Calculated properties

Formula	Symmetry	Functional	Result
YAg2Ga2	I4/mmm	r²SCAN	orbital-resolved DOS at EF for Y 4d (eV⁻¹ per Y atom) 0.90; orbital-resolved DOS at EF for Ag 4d (eV⁻¹ per Ag atom) 0.085; orbital-resolved DOS at EF for Ga 4s (eV⁻¹ per Ga atom) 0.047; orbital-resolved DOS at EF for Ga 4p (eV⁻¹ per Ga atom) 0.47
cobalt ruthenium phosphide (CoRuP)	Pnma, No. 62	r²SCAN	orbital-resolved DOS at EF for Co 3d (eV⁻¹ per Co atom) 0.64; orbital-resolved DOS at EF for Ru 4d (eV⁻¹ per Ru atom) 0.76; orbital-resolved DOS at EF for P 3p (eV⁻¹ per P atom) 0.083
TbCoGa intermetallic	Pnma, No. 62	r²SCAN	orbital-resolved DOS at EF for Tb 5d (eV⁻¹ per Tb atom) 0.36; orbital-resolved DOS at EF for Co 3d (eV⁻¹ per Co atom) 0.67; orbital-resolved DOS at EF for Ga 4s (eV⁻¹ per Ga atom) 0.016; orbital-resolved DOS at EF for Ga 4p (eV⁻¹ per Ga atom) 0.28
TaNb6W intermetallic	Amm2, No. 38	r²SCAN	orbital-resolved DOS at EF for Ta 5d (eV⁻¹ per Ta atom) 1.14; orbital-resolved DOS at EF for Nb 4d (eV⁻¹ per Nb atom) 1.02; orbital-resolved DOS at EF for W 5d (eV⁻¹ per W atom) 0.73
cesium rubidium zinc fluoride (Cs2RbZnF6)	Fm-3m, No. 225	r²SCAN	orbital-resolved DOS at EF for Zn 3d (eV⁻¹ per Zn atom) 1.63; orbital-resolved DOS at EF for F 2p (eV⁻¹ per F atom) 0.78
Cu2Au2Zn7	C2/m	r²SCAN	orbital-resolved DOS at EF for Cu 3d (eV⁻¹ per Cu atom) 0.055; orbital-resolved DOS at EF for Au 5d (eV⁻¹ per Au atom) 0.048; orbital-resolved DOS at EF for Zn 3d (eV⁻¹ per Zn atom) 0.004
LaAgSi	Immm	r²SCAN	orbital-resolved DOS at EF for La 5d (eV⁻¹ per La atom) 0.38; orbital-resolved DOS at EF for La 4f (eV⁻¹ per La atom) 0.031; orbital-resolved DOS at EF for Ag 4d (eV⁻¹ per Ag atom) 0.023; orbital-resolved DOS at EF for Si 3p (eV⁻¹ per Si atom) 0.075
Ag5Sn2	C2/c	r²SCAN	orbital-resolved DOS at EF for Ag 4d (eV⁻¹ per Ag atom) 0.044; orbital-resolved DOS at EF for Sn 5s (eV⁻¹ per Sn atom) 0.10; orbital-resolved DOS at EF for Sn 5p (eV⁻¹ per Sn atom) 0.47
Au4In3Sn	I4/mmm	r²SCAN	orbital-resolved DOS at EF for Au 5d (eV⁻¹ per Au atom) 0.072; orbital-resolved DOS at EF for In 5s (eV⁻¹ per In atom) 0.13; orbital-resolved DOS at EF for In 5p (eV⁻¹ per In atom) 0.38; orbital-resolved DOS at EF for Sn 5s (eV⁻¹ per Sn atom) 0.068; orbital-resolved DOS at EF for Sn 5p (eV⁻¹ per Sn atom) 0.67
BaCa2Ag2 intermetallic	Cmc21, No. 36	r²SCAN	orbital-resolved DOS at EF for Ba 5d (eV⁻¹ per Ba atom) 1.02; orbital-resolved DOS at EF for Ca 3d (eV⁻¹ per Ca atom) 0.59; orbital-resolved DOS at EF for Ag 4d (eV⁻¹ per Ag atom) 0.027
lanthanum cobalt iridium germanide (LaCoIrGe2)	I-4m2, No. 119	r²SCAN	orbital-resolved DOS at EF for La 5d (eV⁻¹ per La atom) 0.65; orbital-resolved DOS at EF for La 4f (eV⁻¹ per La atom) 0.081; orbital-resolved DOS at EF for Co 3d (eV⁻¹ per Co atom) 0.71; orbital-resolved DOS at EF for Ir 5d (eV⁻¹ per Ir atom) 0.47; orbital-resolved DOS at EF for Ge 4s (eV⁻¹ per Ge atom) 0.031; orbital-resolved DOS at EF for Ge 4p (eV⁻¹ per Ge atom) 0.26
AgIn3 intermetallic	P4/mmm, No. 123	r²SCAN	orbital-resolved DOS at EF for Ag 4d (eV⁻¹ per Ag atom) 0.043; orbital-resolved DOS at EF for In 5s (eV⁻¹ per In atom) 0.11; orbital-resolved DOS at EF for In 5p (eV⁻¹ per In atom) 0.31
PdCu3Al4 intermetallic	P4/mmm, No. 123	r²SCAN	orbital-resolved DOS at EF for Pd 4d (eV⁻¹ per Pd atom) 0.086; orbital-resolved DOS at EF for Cu 3d (eV⁻¹ per Cu atom) 0.054; orbital-resolved DOS at EF for Al 3p (eV⁻¹ per Al atom) 0.17
Ba2Sr2Pt3 intermetallic	C2/m, No. 12	r²SCAN	orbital-resolved DOS at EF for Ba 5d (eV⁻¹ per Ba atom) 0.33; orbital-resolved DOS at EF for Sr 4d (eV⁻¹ per Sr atom) 0.42; orbital-resolved DOS at EF for Pt 5d (eV⁻¹ per Pt atom) 0.072
Ca3Au9Sb2	Immm	r²SCAN	orbital-resolved DOS at EF for Ca 3d (eV⁻¹ per Ca atom) 0.24; orbital-resolved DOS at EF for Au 5d (eV⁻¹ per Au atom) 0.070; orbital-resolved DOS at EF for Sb 5s (eV⁻¹ per Sb atom) 0.037; orbital-resolved DOS at EF for Sb 5p (eV⁻¹ per Sb atom) 0.56
Ba3Rh4Zn2	C2/m	r²SCAN	orbital-resolved DOS at EF for Ba 5d (eV⁻¹ per Ba atom) 0.15; orbital-resolved DOS at EF for Rh 4d (eV⁻¹ per Rh atom) 0.49; orbital-resolved DOS at EF for Zn 3d (eV⁻¹ per Zn atom) 0.006
MnPd6Zn3 intermetallic	P21/m, No. 11	r²SCAN	orbital-resolved DOS at EF for Mn 3d (eV⁻¹ per Mn atom) 0.16; orbital-resolved DOS at EF for Pd 4d (eV⁻¹ per Pd atom) 0.18; orbital-resolved DOS at EF for Zn 3d (eV⁻¹ per Zn atom) 0.007
scandium rhodium platinum boride (Sc2Rh4Pt2B)	I4/mmm, No. 139	r²SCAN	orbital-resolved DOS at EF for Sc 3d (eV⁻¹ per Sc atom) 0.17; orbital-resolved DOS at EF for Rh 4d (eV⁻¹ per Rh atom) 1.05; orbital-resolved DOS at EF for Pt 5d (eV⁻¹ per Pt atom) 0.63; orbital-resolved DOS at EF for B 2p (eV⁻¹ per B atom) 0.10
copper nickel sulfide (Cu5NiS4)	Pmmn, No. 59	r²SCAN	orbital-resolved DOS at EF for Cu 3d (eV⁻¹ per Cu atom) 0.28; orbital-resolved DOS at EF for Ni 3d (eV⁻¹ per Ni atom) 0.73; orbital-resolved DOS at EF for S 3p (eV⁻¹ per S atom) 0.42
Y4Pt3Zn intermetallic	Pmm2, No. 25	r²SCAN	orbital-resolved DOS at EF for Y 4d (eV⁻¹ per Y atom) 0.74; orbital-resolved DOS at EF for Pt 5d (eV⁻¹ per Pt atom) 0.10; orbital-resolved DOS at EF for Zn 3d (eV⁻¹ per Zn atom) 0.008
SrAuZn2Sn intermetallic	I4mm, No. 107	r²SCAN	orbital-resolved DOS at EF for Sr 4d (eV⁻¹ per Sr atom) 0.45; orbital-resolved DOS at EF for Au 5d (eV⁻¹ per Au atom) 0.062; orbital-resolved DOS at EF for Zn 3d (eV⁻¹ per Zn atom) 0.007; orbital-resolved DOS at EF for Sn 5s (eV⁻¹ per Sn atom) 0.030; orbital-resolved DOS at EF for Sn 5p (eV⁻¹ per Sn atom) 0.38
uranium tungsten boride (UWB4)	Cmmm, No. 65	r²SCAN	orbital-resolved DOS at EF for U 6d (eV⁻¹ per U atom) 0.19; orbital-resolved DOS at EF for U 5f (eV⁻¹ per U atom) 1.28; orbital-resolved DOS at EF for W 5d (eV⁻¹ per W atom) 0.54; orbital-resolved DOS at EF for B 2p (eV⁻¹ per B atom) 0.052
Ca8Pd2Sn intermetallic	C2/m, No. 12	r²SCAN	orbital-resolved DOS at EF for Ca 3d (eV⁻¹ per Ca atom) 0.40; orbital-resolved DOS at EF for Pd 4d (eV⁻¹ per Pd atom) 0.058; orbital-resolved DOS at EF for Sn 5s (eV⁻¹ per Sn atom) 0.015; orbital-resolved DOS at EF for Sn 5p (eV⁻¹ per Sn atom) 0.29
Eu2Os2Si2B	C2/m	r²SCAN	orbital-resolved DOS at EF for Eu 5d (eV⁻¹ per Eu atom) 0.43; orbital-resolved DOS at EF for Eu 4f (eV⁻¹ per Eu atom) 1.84; orbital-resolved DOS at EF for Os 5d (eV⁻¹ per Os atom) 0.56; orbital-resolved DOS at EF for Si 3p (eV⁻¹ per Si atom) 0.19; orbital-resolved DOS at EF for B 2p (eV⁻¹ per B atom) 0.15